Computed values

additional O atom in a-Ru72B28, averaged over cells
functional: r2SCAN on a learned potential's geometries
remark: a learned potential made the glass; too high, as those sites weren't relaxed in DFT
median energy of its other sites above the most stable: 1.51 eV

hydrogenated amorphous SiCN with 39 atomic percent hydrogen (simulated as Si36N22C28H54), reaction Si-CH3 + NH3 → Si-NH2 + CH4 of one molecule with one Si-CH3 bond, one typical bond, r = 1.87 Å, θ(Si–C–X) = 105°/113°/116°, nearest neighbors of attacked Si: 1 N and 3 C, of leaving C: 3 H and 1 Si
functional: rev-vdW-DF2 on r2SCAN+rVV10 geometries
remark: barely checked against measurements; the glass is a bond-switching model; probably about 0.2 eV too low, to judge by coupled cluster on molecules
reaction barrier measured from the free molecule and the empty glass: 2.21 eV
ETS − E(lowest state of the molecule beside the bond): 0.85 eV

beta-Si3N4, (C_N–V_N) defect complex, charge 0, Cs symmetry, local vibrational mode: the only one, mainly a stretch of Si-C
functional: RPBE at r2SCAN's lattice
harmonic frequency ω: 1192 cm^-1

wurtzite GaN with 16.7% Y on the cation sublattice, (0001) film, εxx = εyy = -3%, single SQS cell (Ga40Y8N48)
functional: r²SCAN
remark: not checked against measurements
a lattice parameter: 3.193 Å
lattice parameter c: 5.382 Å

Rh (Fm-3m), Ti solute substituting for Rh at the edge dislocation with Burgers vector 1/2⟨110⟩, b = 1/2⟨110⟩, ξ ∥ ⟨112⟩, (111) glide plane, defect repeated periodically every 9.3 Å along the line
functional: GGA-PBEsol
bulk value of the shortest Ti bond length: 2.66 Å
Lowdin charge of Ti, bulk: 0.39 e

gas-phase dissociation Ta(NtBu)(NEtMe)3 → Ta(NtBu)(NEtMe)2 + NEtMe
functional: B2GP-PLYP-D3(BJ)//ωB97X-D3(BJ)
remark: not checked against measurements
BDE at 0 K: 4.15 eV

an isolated pair of neutral Na and Mg atoms, lowest electronic state found, relative to the separate atoms
functional: scalar-relativistic PBE0
remark: not checked against measurements
two-body interaction energy at 0.1 Å separation: 9930.8 eV
two-body interaction energy at 0.125 Å separation: 6977.0 eV
two-body interaction energy at 0.15 Å separation: 5162.8 eV
two-body interaction energy at 0.2 Å separation: 3106.3 eV
two-body interaction energy at 0.25 Å separation: 1986.7 eV
two-body interaction energy at 0.3 Å separation: 1318.1 eV

Si, (Zn_Si–Zn_Si) defect complex, charge 0, spin 1, about D3d symmetry, nucleus: Si with 4 Si at 2.34 to 2.36 Å, 2.34 Å from the atom with the most spin, mean of 12 alike
functional: PBEsol on HSE06 geometries
remark: the ground state is unsure; probably depends on the cell's size
spin density integrated over the atom's Voronoi cell: 0.017 electrons

dried amorphous SiO2, with strained, exposed Si and 1.4 free OH per nm², reaction HfCl4 → HfCl3* + Cl* at a full inhibitor layer of aniline (bound by aniline → C6H6N* + H*; 1.4 per nm²), 1.45 nm² cell, gas at 10 Pa
functional: transition-state theory on r2SCAN+rVV10
remark: not checked against measurements; an unconfirmed saddle; one patch of a glass that a learned potential made; the product can fall back, so it assumes a further step that takes 1 s; the slab has a lower form; with estimated vibrations
log₁₀ of the net reaction rate per surface site (s⁻¹) at 150 °C, side reactions ignored: -7.8
log₁₀ of the net reaction rate per surface site (s⁻¹) at 250 °C, side reactions ignored: -8.3
log₁₀ of the net reaction rate per surface site (s⁻¹) at 350 °C, side reactions ignored: -9.0

perovskite-type SrTiO3, I4/mcm symmetry, cell clamped at its zero-stress size and shape, pseudocubic a ≤ b ≤ c, single domain, T = 0 K
functional: LDA
remark: the same calculation in r2SCAN+rVV10 missed its lab check; functionals disagree on whether it's polar; the soft mode is very sensitive to the pseudopotentials; omits the quantum motion that keeps real SrTiO3 non-polar
smallest eigenvalue of the static dielectric tensor: 500
intermediate principal static dielectric constant: 730
static dielectric constant κ along the highest-permittivity principal axis: 730

amorphous-phase In2O3, O atom (bonded to 3 In; 2.93 Å from the defect) at an O vacancy holding one H (charge +1; as H on metal; the missing O was bonded to 3 In; nearest metals In at 2.2 Å, In at 2.2 Å, In at 2.3 Å, In at 3.8 Å and In at 3.8 Å)
functional: r²SCAN
remark: not checked against measurements; a learned potential made the glass; without the cell's charged background, about 0.2 eV higher per unit of positive charge; with the core hole its sign may differ
initial-state O 1s core-level binding energy shift relative to the O average in the defect-free film: 0.11 eV
initial-state O 1s core-level shift (CLS) from the same atom's binding energy in the pristine structure: 0.13 eV

the Σ3 (77-2)/(1 1 10)[1-10] asymmetric tilt grain boundary in bcc Mo
functional: r²SCAN
closest Mo-Mo approach: 2.46 Å

neutral P atom interacting with a neutral Rb atom in vacuum, minimum-energy electronic state among those found
functional: scalar-relativistic r2SCAN
E_HOMO at R = 1.1 Å: -3.83 eV
E_HOMO at R = 1.2 Å: -3.91 eV
E_HOMO at R = 1.3 Å: -4.00 eV
E_HOMO at R = 1.4 Å: -4.06 eV
E_HOMO at R = 1.5 Å: -4.08 eV
E_HOMO at R = 1.6 Å: -4.06 eV

perovskite PbSnO3, stress-free, space group R3c, pseudocubic axes a ≤ b ≤ c
functional: LDA
remark: the same calculation in PBEsol on the r2SCAN+rVV10 structure missed its lab check
optical dielectric constant along the a axis: 6.06
high-frequency dielectric constant along b: 6.06
optical permittivity ε∞ along c: 6.06

amorphous InGaZnO4 of low density (4.75 g/cm³), Ga atom (neighbours O at 1.86, 1.86 and 1.89 Å; H at 1.57 Å; nearest metal In at 2.97 Å; 1.57 Å from the defect) at an O vacancy holding one H (charge +1; as H on metal; the missing O was bonded to 2 In and 1 Ga; nearest metals Ga at 1.7 Å, In at 2.1 Å, Zn at 3.3 Å, In at 3.4 Å and In at 3.6 Å)
functional: LAK ΔSCF on r2SCAN geometries
remark: not checked against measurements; a learned potential made the glass; includes a lasting rearrangement of the glass; without the cell's charged background, about 0.2 eV higher per unit of positive charge
ΔBE(Ga 2p) relative to the Ga mean in the defect-free film: -0.09 eV

gaseous W(OEt)5
functional: ωB97M-V//PBE0-D3(BJ)
multiplicity of the most stable spin state: 2

gaseous TiF2, name: titanium difluoride
functional: CCSD(T)//ωB97X-D3(BJ)
vertical IP: 8.08 eV

Cl_O defect in a-In-Ga-O (In/Ga = 3/1), at the oxygen site whose three bonds to indium measured 2.06, 2.07 and 2.10 Å before defect formation
functional: HSE06 (relaxed in HSE06)
remark: a learned potential made the glass; not checked against measurements; one site in one model
V_O filling energy per ½Cl2 (charge +2 vacant, +1 occupied, εF at the CBM, negative if energy is released): -1.14 eV

4H-SiC (P6_3mc), Ge_C defect, 4H, C(h) site, charge state +2, 2 unpaired electrons, free-carrier scattering neglected, defect concentration 1×10²⁰ cm⁻³, directionally averaged
functional: HSE06 (partly with r2SCAN force constants) + T-matrix and Boltzmann transport
remark: the same calculation in r2SCAN missed its lab check on dopants that give free carriers; the defect's scattering is probably a little low; leaves out scattering by the defect's spin or reorientation; rough, as its electronic state depends on the k-points; the force constants are rough
reduction in lattice thermal conductivity at 300 K: 84 %
thermal resistivity increment ΔW (300 K): 11 m K/kW

gas-phase dissociative electron attachment e⁻ + SnMe2(NH2) → SnMe(NH2) + CH3⁻
functional: ωB97M-V//ωB97X-D3(BJ)
remark: not checked against measurements
thermochemical threshold at 0 K: 1.18 eV

gas-phase conversion of WOCl4 to WO(OOH)Cl3 via protonolysis by H2O2 with release of HCl
functional: r2SCAN-D4//ωB97X-D3(BJ)
remark: the same calculation in ωB97M-V missed its lab check on transition metals' reaction enthalpies
enthalpy change of the reaction at 298 K: -21.7 kJ mol⁻¹

neutral Mn atom interacting with a neutral Ir atom in vacuum, screened-to-unscreened ratio of the internuclear potential, for the lowest state found
functional: scalar-relativistic r2SCAN
remark: not checked against measurements
screening function at r = 0.7 Å: 0.0179
screening function at r = 0.8 Å: 0.0115
screening function at r = 0.9 Å: 0.00751

a Si dangling bond (backed by two Ge and one O) near the interface of HfO2/SiO2 on Si0.75Ge0.25(001) strained to Si, 0.4 Å into the Si0.75Ge0.25 from interface 4, the lower (001) face of Si0.75Ge0.25 against SiO2, total charge +1, reaction: Si-H + H on an anion → bare Si + H2
functional: r²SCAN
remark: one path at one site in one model; the reactants have a lower arrangement; the same calculation in HSE06 missed its lab check
initial-state energy relative to an isolated neutral dangling bond, gas-phase H2 and a hole at the valence-band maximum of Si0.75Ge0.25: -0.04 eV

C2* → 2 C* on the Al/Sc-terminated Al3Sc(111) surface
functional: harmonic transition-state theory on rev-vdW-DF2
remark: this method missed its lab check on barriers; the surface itself rearranges
200 °C forward rate constant, log10(k/s⁻¹): -0.5
300 °C forward rate constant, log10(k/s⁻¹): 1.9
400 °C forward rate constant, log10(k/s⁻¹): 3.6

trigonal Te (P3_121), Mo_i defect
functional: DD-RSH-CAM
nearest-neighbor Mo-Te distance (charge state +2): 2.70 Å
nearest-neighbor Mo-Te distance (charge state +1): 2.67 Å
nearest-neighbor Mo-Te distance (charge state 0): 2.65 Å

interstitial oxygen just below the silicon-terminated (111) surface of C54-phase TiSi2, axes a < b < c, the most weakly bound atom of an adsorbed layer of 4.4 O atoms/nm² (3 per cell), with the others left on the surface, most stable site up to 2.15 Å deep
functional: rev-vdW-DF2
remark: the clean surface is partly reconstructed; metastable, as a structure with a displaced host atom lies lower
largest O-induced displacement of a host atom (all O atoms in the cell combined): 1.05 Å
energy needed to deform the host lattice to accommodate all O atoms in the cell: 1.97 eV

clean copper (111) surface, tricarbonyl(trimethylenemethane)ruthenium adsorbed on a full inhibitor layer of acetylacetone (enol) (bound by Hacac → C5H7O2* + ½ H2; 2.7 per nm²), less one molecule per cell,, in-plane cell area 1.48 nm²
functional: optB88-vdW//r2SCAN+rVV10
remark: not checked against measurements; the inhibitors move aside, over an unknown barrier
molecular adsorption energy (negative if bound): -0.58 eV

ionizing electron–BCl2(NH2) collision producing BCl2 + NH2⁺ + 2e in the gas phase
functional: ωB97M-V//ωB97X-D3(BJ)
remark: not checked against measurements
thermochemical threshold at 0 K: 16.98 eV

SiH3(NMe2) adsorbed on a free monolayer of WSe2, adsorbed without dissociation, 0.66/nm²
functional: r2SCAN+rVV10
shortest nonbonded distance from H of the adsorbed species to Se of the substrate surface: 3.06 Å

hydroxylated m-HfO2(-111) (2.3 terminal OH and 2.3 μ-OH per nm²), band of the bend of CH bonded to two C (the 4th highest in wavenumber of 9 such; 2 modes per cell) at the reacting site after the step OH* + aniline → NHPh* + H2O, 1.3 nm² per periodic cell
functional: rev-vdW-DF2
remark: not checked against measurements; the product may have lower forms
infrared band strength per cell for out-of-plane polarisation: 1.9 km/mol

self-trapped holes (a peroxide at charge +2) in amorphous In-Ga-Zn oxide (In:Ga:Zn = 2:1:2), on atoms within a few Å of an O site at the top of the valence band, originally bonded to Zn at 1.97 Å, Zn at 2.01 Å, In at 2.12 Å, In at 2.15 Å, Fermi level at the conduction band minimum, against the perfect film
functional: HISS
remark: a learned potential made the glass; not checked against measurements, and a related check on crystals missed; one site in one model
E_f (q = +2): 4.49 eV

H atom transfer from adsorbed CH3CH2CH2CH3 to the Si-terminated (112) surface of tetragonal WSi2, leaving CH3CH2CH2CH2*
functional: r2SCAN+rVV10//rev-vdW-DF2
remark: not checked against measurements
surface reaction energy ΔE, each adsorbate in its own cell: -1.05 eV